Simulation summary

Task: estimate the RPBE result for MgNi4Zn5Ge2 (Imma, no. 74) (remark: −0.14 eV on another face).
Answer: oxygen adsorption energy calculated with the RPBE functional -0.40 eV

Q: What does r2SCAN give for Ag2Te3O8 (P-1)?
A: The bulk elastic modulus is 50 GPa.

Task: estimate the r2SCAN result for an Y7Zr8N16(0001) slab (R-3m, no. 166).
Answer: γ_surf 0.6 J m-2

Task: estimate the HSEsol result for Cu3SiTe4 (I-42m).
Answer: V/N 25 Å^3/atom

Task: estimate the r2SCAN result for BaTh2W6Si6C3 (Cmmm, no. 65).
Answer: shear modulus G 122 GPa and Young's modulus E 302 GPa

Q: What does HSE06 give for Cu2BeGeS4 (I-42m, no. 121)?
A: The computed band gap E_g is 1.5 eV.

Task: estimate the r2SCAN+rVV10 result for Lu2SeS2 (Immm, no. 71).
Answer: mass density 6.50 g/cc, E_compound − E_competing phases 4 meV per atom and cohesive energy 5.86 eV/atom

Q: What does r2SCAN give for Al4SnO8 (C2/m, no. 12)?
A: The shear modulus G is 79 GPa and the Young's modulus E is 204 GPa.

Task: estimate the r2SCAN+U result for Ag3NiF6 (P2_1/c, no. 14).
Answer: bulk elastic modulus 77 GPa

Task: estimate the r2SCAN result for SrZn4Se5 (P2_13, no. 198).
Answer: mass density 5.12 g/cc, E_compound − E_competing phases 78 meV per atom and cohesive energy 3.11 eV/atom

Task: estimate the r2SCAN result for Sc2B3C (Imm2, no. 44).
Answer: magnetization M 0.0 μ_B/atom

Task: estimate the r2SCAN result for Ta29AsN50 (Amm2, no. 38).
Answer: mass density 9.82 g/cc, E_compound − E_competing phases 38 meV per atom and cohesive energy 7.11 eV/atom